Computed values

Formula & System & Method & Remark & Change in apparent activation energy relative to the clean surface, both measured from the gas phase [eV] \\
\hline
reaction Ni(dmap)2* → Ni(CH3N(CH3)CH2C(CH3)O)(dmap)* + H* on Ni/Si-terminated NiSi(111) precovered with 3.9 CH3 per nm² & 1.54 nm² cell, dmap: 1-dimethylamino-2-propoxide & rev-vdW-DF2 & this method missed its lab check on clean surfaces' barriers; the barrier may be far too high, as the path may not begin at the reactant's lowest pose; the layer rearranges into a higher form than its reference, and a lower one may exist; the clean surface was searched harder than the layer; it binds differently on the clean surface & 3.52 \\
SiH₃Cl(ads) → SiH₂Cl(ads) + H(ads) on Mo₃Si(110) (Si termination, I precoverage 5.9 nm⁻²) & simulation cell of 1.35 nm² in the surface plane & r2SCAN+rVV10//rev-vdW-DF2 & the same calculation in rev-vdW-DF2 missed its lab check on clean surfaces' barriers; the layer rearranges into a higher form than its reference, and a lower one may exist; getting through the layer probably has a higher barrier; it binds differently on the clean surface & 1.97 \\
reaction NiCp(NO)* → Ni(NO)* + (Cp)* on Ni-terminated δ-Ni2Si(100) (axes b < a < c) precovered with 13.4 Si per nm² & simulation cell of 1.05 nm² in the surface plane & optB88-vdW//rev-vdW-DF2 & the same calculation in rev-vdW-DF2 missed its lab check on clean surfaces' barriers; the barrier may be too high, as the path starts above the reactants' lowest state; the surface itself rearranges; the clean surface was searched harder than the layer; DFT didn't follow the whole path; it binds differently on the clean surface & 0.47 \\
reaction Ir(MeCp)(cod)* + O* → Ir(cyclo[C(CH2)CHCHCHCH])(cod)* + OH* on Ir(111) precovered with 7.4 O per nm² & 1.61 nm² cell, cod: 1,5-cyclooctadiene & optB88-vdW//rev-vdW-DF2 & the same calculation in rev-vdW-DF2 missed its lab check on clean surfaces' barriers; the barrier may be too high, as the path starts above the reactants' lowest state; it binds differently on the clean surface; the clean surface's cell may differ in width & 0.40 \\
the reaction HCHO* → HCO* + H* on Ru(0001) precovered with 1.9 (EtCp) per nm² & 1.59 nm² cell & r2SCAN+rVV10//rev-vdW-DF2 & the same calculation in rev-vdW-DF2 missed its lab check on clean surfaces' barriers; the clean surface's cell may differ in width & -0.02 \\
the reaction Rh(C2H4)2(Cp)* → Rh(cyclo[CCHCHCHCH])(C2H4)2* + H* on Rh(211) precovered with 11.2 H per nm² & 1.78 nm² cell & RPBE//rev-vdW-DF2 & the clean surface was searched harder than the layer; the clean surface's value is doubtful & 1.18 \\
reaction H2* + I* → HI* + H* on Al-terminated Al3Ti(110) precovered with 6.4 I per nm² & simulation cell of 1.4 nm² in the surface plane & optB88-vdW//rev-vdW-DF2 & the same calculation in rev-vdW-DF2 missed its lab check on clean surfaces' barriers; the layer has a lower arrangement that the search missed; the surface itself rearranges; the clean surface was searched harder than the layer; a reactant or product has no intact minimum & 0.31 \\
reaction AlH(CH3)2* → Al(CH3)2* + H* on Al/Sc-terminated Al3Sc(111) precovered with 2.5 (MeCp) per nm² & simulation cell of 2.03 nm² in the surface plane & RPBE//rev-vdW-DF2 & the surface itself rearranges; the layer rearranges into a higher form than its reference, and a lower one may exist; may include a further rebuilding of the surface; the clean surface was searched harder than the layer; the clean surface's cell may differ in width & 1.06 \\